Computed values

formula, space group, system, method, ionization energy [eV]
Ta2VO6(11-20) slab, P-31m, slab thickness = 5.2 Å, HSE06 hybrid DFT, 4.8
Ag2PbBr4(110) slab, C2/m, slab thickness = 12.7 Å, GGA-PBEsol, 6.1
Sr2TeBr2(11-20) slab, P-3m1, slab thickness = 7.1 Å, WC, 4.6
LaAt3, -, "Br_At center (2-fold site) in a sheet, 1-in-24 replacement", HSE06 hybrid DFT, 6.1
NaLiZnTe2(11-20) slab, P3m1, slab thickness = 8.8 Å, optB88-vdW, 5.2
PbSn4S5, I4, "(100) surface, 9.1 Å film", GGA-PBEsol, 4.3
Si2Se, -, "neutral Si_Se center in a sheet, supercell size: 24 atoms", SCAN, 5.2
Cd2OTe, I-42d, "(110) surface, 4.1 Å film", TM, 5.7